{"formula": "tetragonal Au-Ag compound Au2Ag", "sg": "I41/amd", "xc": "AM05", "D(E) averaged from about 0.4 eV below to about 0.4 eV above E_F [states/eV per atom]": 0.313}
{"formula": "orthorhombic yttrium rhodium nickel silicide (YRh2NiSi2)", "sg": "Imma", "case": "neutral yttrium-site vacancy, 36-atom supercell", "xc": "DFT-r2SCAN", "D(E) averaged from about 0.4 eV below to about 0.4 eV above E_F [states/eV per atom]": 0.340}
{"formula": "Ir", "sg": "I4/mmm", "case": "Re substituting for Ir, 1 in 36", "xc": "r²SCAN-L", "D(E) averaged from about 0.4 eV below to about 0.4 eV above E_F [states/eV per atom]": 0.950}
{"formula": "MoB", "sg": "P21/m", "xc": "DFT-PBEsol", "D(E) averaged from about 0.4 eV below to about 0.4 eV above E_F [states/eV per atom]": 0.436}
{"formula": "rhombohedral Mo3Si5C8", "sg": "R3m", "case": "phosphorus-for-silicon substitution (site 4 of 5), x_P = 20%", "xc": "HSE12", "D(E) averaged from about 0.4 eV below to about 0.4 eV above E_F [states/eV per atom]": 0.292}
{"formula": "tetragonal Sc-Zr-Al compound Sc9ZrAl2", "sg": "P4/mmm", "case": "neutral zirconium-on-scandium antisite defect (site 3 of 4), 24-atom supercell", "xc": "DFT-HSE06", "D(E) averaged from about 0.4 eV below to about 0.4 eV above E_F [states/eV per atom]": 0.923}
{"formula": "Ti10AlGa", "sg": "C2/m", "xc": "WC", "D(E) averaged from about 0.4 eV below to about 0.4 eV above E_F [states/eV per atom]": 1.309}
{"formula": "SrPtIn", "sg": "P31m", "xc": "DFT-HSE06", "D(E) averaged from about 0.4 eV below to about 0.4 eV above E_F [states/eV per atom]": 0.418}
{"formula": "La8PtAs3Te4", "sg": "R-3m", "case": "neutral Te vacancy (site 2 of 2), 32-atom cell", "xc": "DFT-HSE06", "D(E) averaged from about 0.4 eV below to about 0.4 eV above E_F [states/eV per atom]": 0.572}
{"formula": "trigonal yttrium palladium zinc germanide (Y3PdZn3Ge2)", "sg": "P31m", "case": "neutral zinc-on-germanium antisite defect, 54-atom supercell", "xc": "DFT (LDA)", "D(E) averaged from about 0.4 eV below to about 0.4 eV above E_F [states/eV per atom]": 0.444}
{"formula": "tetragonal Sr-Mg-La compound SrMg4La5", "sg": "P4/mmm", "xc": "HSE12s", "D(E) averaged from about 0.4 eV below to about 0.4 eV above E_F [states/eV per atom]": 0.990}
{"formula": "SnSbTe3", "sg": "P21/m", "case": "P substituting for Sb, 1 in 8", "xc": "DFT-r2SCAN", "D(E) averaged from about 0.4 eV below to about 0.4 eV above E_F [states/eV per atom]": 0.387}
{"formula": "hexagonal Ta-Ir-Rh compound TaIrRh", "sg": "P63/mmc", "case": "neutral rhodium-site vacancy, 36-atom supercell", "xc": "r²SCAN+SOC", "D(E) averaged from about 0.4 eV below to about 0.4 eV above E_F [states/eV per atom]": 0.566}
{"formula": "monoclinic scandium manganese cobalt carbide (ScMnCo2C)", "sg": "P2/m", "case": "rhodium-for-cobalt substitution, 1 out of 12", "xc": "DFT-PBEsol", "D(E) averaged from about 0.4 eV below to about 0.4 eV above E_F [states/eV per atom]": 0.760, "spin polarization P close to the Fermi level [%]": -45.37, "net spin magnetic moment per cell [μ_B]": 11.77, "maximum site-projected spin moment [μ_B]": 1.212}
{"formula": "1T-titanium ditelluride", "sg": "P-3m1", "case": "gallium-for-titanium substitution, 1 out of 9", "xc": "HSE06+D3(BJ)", "D(E) averaged from about 0.4 eV below to about 0.4 eV above E_F [states/eV per atom]": 0.300}
{"formula": "rhombohedral Ta-W-Mo compound Ta2W4Mo", "sg": "R-3m", "case": "rhenium-for-tungsten substitution (next to 3 Mo, 4 Ta and 7 W), 1 out of 16", "xc": "DFT-r2SCAN", "D(E) averaged from about 0.4 eV below to about 0.4 eV above E_F [states/eV per atom]": 0.374}
{"formula": "monoclinic GaB3N2P2", "sg": "Cm", "case": "neutral boron-on-gallium antisite defect (3-fold site), 32-atom supercell", "xc": "DFT-HSE06", "D(E) averaged from about 0.4 eV below to about 0.4 eV above E_F [states/eV per atom]": 0.101}
{"formula": "hexagonal lanthanum hafnium antimonide (La3HfSb5)", "sg": "P63/mcm", "case": "yttrium-for-lanthanum substitution, 1 out of 12", "xc": "DFT-r2SCAN", "D(E) averaged from about 0.4 eV below to about 0.4 eV above E_F [states/eV per atom]": 0.284}
{"formula": "orthorhombic uranium tungsten boride (UWB4)", "sg": "Cmmm", "case": "neutral boron-site vacancy (site 1 of 3), 24-atom supercell", "xc": "OFR2", "D(E) averaged from about 0.4 eV below to about 0.4 eV above E_F [states/eV per atom]": 0.783, "spin polarization P close to the Fermi level [%]": 19.02, "maximum site-projected spin moment [μ_B]": 1.004}
{"formula": "monoclinic barium strontium tantalum oxide (Ba2SrTaO6)", "sg": "P21/c", "xc": "DFT (LDA)", "D(E) averaged from about 0.4 eV below to about 0.4 eV above E_F [states/eV per atom]": 0.950}
{"formula": "Fe3Pt", "sg": "R-3m", "case": "Ag substituting for Pt, 1 in 8", "xc": "DFT-r2SCAN", "D(E) averaged from about 0.4 eV below to about 0.4 eV above E_F [states/eV per atom]": 0.577, "spin polarization P close to the Fermi level [%]": -50.28, "net spin magnetic moment per cell [μ_B]": 72.81, "maximum site-projected spin moment [μ_B]": 3.024}
{"formula": "orthorhombic Nb-W-Mo compound NbW2Mo3", "sg": "Cmmm", "case": "neutral tungsten-on-molybdenum antisite defect (next to 4 Mo and 4 W), 36-atom supercell", "xc": "DFT-HSE06", "D(E) averaged from about 0.4 eV below to about 0.4 eV above E_F [states/eV per atom]": 0.344}
{"formula": "tetragonal Sr-Pt-Zn-Ga compound Sr2Pt4Zn3Ga", "sg": "P-4m2", "xc": "DFT-PBEsol", "D(E) averaged from about 0.4 eV below to about 0.4 eV above E_F [states/eV per atom]": 0.334}
{"formula": "monoclinic ordered HfSe1.5Te0.5", "sg": "C2/m", "case": "iodine-for-tellurium substitution, 1 out of 4", "xc": "r²SCAN+D3(BJ)", "D(E) averaged from about 0.4 eV below to about 0.4 eV above E_F [states/eV per atom]": 0.244}